First-principles data

clean Cu(111) surface, Cl atom (bonded to Al; Cl-Al 2.08 Å) of intact adsorbed Al2Cl6, adsorbate coverage of 1.14 per nm² by PBEsol ΔSCF on r2SCAN+rVV10 geometries (remark: not checked against measurements; partly dissociated, with a bond stretched by over 18%; at best metastable, as a reacted form is lower; the hole is probably overscreened in this small cell; a charge-transfer final state, so the main line may lie higher) → Cl 2p3/2 BE shift (after adding the work function of the surface without adsorbates, reference: Cl attached to Al in Al₂Cl₆ vapor) -1.94 eV
pristine CoSi₂(111) terminated by a complete Si–Co–Si triple layer, Cl atom (in Cl5W; bonded to W; Cl-W 2.27 Å; one of 2 alike) of reacted WCl6 (split into Cl5W (on Co and Si) and Cl (on Si)), adsorbate coverage of 0.91 per nm² by r2SCAN ΔSCF on r2SCAN+rVV10 geometries (remark: not checked against measurements; other products may be lower) → Cl 2p3/2 BE shift (after adding the work function of the surface without adsorbates, reference: Cl attached to W in WCl₆ vapor) -2.45 eV, Cl 2p3/2 BE shift, initial-state part (adsorbate-free surface WF added, reference: Cl bonded to W in gas-phase WCl₆) -0.11 eV, electronic relaxation part of the work-function-corrected chlorine 2p3/2 XPS shift vs. Cl attached to W in WCl₆ vapour (Φ of the adsorbate-free surface added) -2.34 eV
clean (-111) face of HfO₂ in the monoclinic phase, Cl atom (bonded to 2 Hf of the surface) of reacted SiMeCl3 (split into CH3Cl2Si (on Hf and O) and Cl (on Hf)), adsorbate coverage of 0.76 per nm² by PBEsol ΔSCF on r2SCAN+rVV10 geometries (remark: not checked against measurements; other products may be lower) → core-level Cl 2p3/2 binding-energy shift (relative to Cl bonded to Si in gaseous SiMeCl3) -2.62 eV
hydroxylated m-ZrO₂(-111) slab with 4.5 bridge-bonded OH per nm² of surface, Cl atom (bonded to Ti; one of 2 alike) of intact adsorbed TiCl4, adsorbate coverage of 0.75 per nm² by HSE06 ΔSCF on r2SCAN+rVV10 geometries (remark: not checked against measurements; a bond of the surface opens) → chemical shift ΔE_b of the chlorine 2p3/2 binding energy relative to chlorine bonded to titanium in TiCl₄ vapour -3.17 eV
fluorinated wurtzite ZnO(10-10), with 11.9 F per nm², Cl atom (bonded to 3 Zn of the surface) of reacted TiCl4 (split into Cl3Ti (on F, O and Zn) and Cl (on Zn)), coverage 0.75 per nm² by PBEsol ΔSCF on r2SCAN+rVV10 geometries (remark: not checked against measurements; the surface is metastable, as it has a lower form; other products may be lower) → chemical shift ΔE_b of the chlorine 2p3/2 binding energy relative to chlorine bonded to titanium in TiCl₄ vapour -0.16 eV
clean Ta(110) surface, Cl atom (in ClSi; bonded to Si) of reacted SiHCl3 (split into ClSi (on Ta), H (on Ta) and 2 × Cl (on Ta)), adsorbate coverage of 0.81 per nm² by r2SCAN ΔSCF on r2SCAN+rVV10 geometries (remark: not checked against measurements; other products may be lower) → Cl 2p3/2 BE shift (after adding the work function of the surface without adsorbates, reference: Cl attached to Si in SiHCl₃ vapor) -2.94 eV, Cl 2p3/2 BE shift, initial-state part (adsorbate-free surface WF added, reference: Cl bonded to Si in gas-phase SiHCl₃) -0.38 eV, electronic relaxation part of the work-function-corrected chlorine 2p3/2 XPS shift vs. Cl attached to Si in SiHCl₃ vapour (Φ of the adsorbate-free surface added) -2.56 eV
amorphous Ta2O5 with 4.7 OH per nm², Cl atom (in Cl3Ti; bonded to Ti; accepting an H bond from O; one of 3 alike) of the adsorbed product of the step O-H* + TiCl4 → O-TiCl3* + HCl, coverage 0.79 per nm² by HSE06 ΔSCF on r2SCAN+rVV10 geometries (remark: not checked against measurements; one small patch, and a learned potential made the glass; the surface is metastable, as it has a lower form; the product may have lower forms) → chemical shift ΔE_b of the chlorine 2p3/2 binding energy relative to chlorine bonded to titanium in TiCl₄ vapour -2.85 eV
clean Ni(111) surface, Cl atom (bonded to 3 Ni of the surface) of the adsorbed product of the step MoCl5 → MoCl4* + Cl*, adsorbate coverage of 1.20 per nm² by RPBE ΔSCF on r2SCAN+rVV10 geometries (remark: not checked against measurements; the product may have lower forms) → Cl 2p3/2 BE shift (after adding the work function of the surface without adsorbates, reference: Cl attached to H in HCl vapor) -4.00 eV